Crystal	Symmetry	Theory	Remark	ΔH<sub>mix</sub> relative to SnHg<sub>3</sub>S<sub>4</sub> (P-43m) and SnZn<sub>3</sub>S<sub>4</sub> (P-43m) [meV per atom]
HgZn<sub>2</sub>SnS<sub>4</sub>	P-42m	PET-OMat-S (machine-learned potential)	doubtful: the cell and its end members may not have kept one structure	-4.704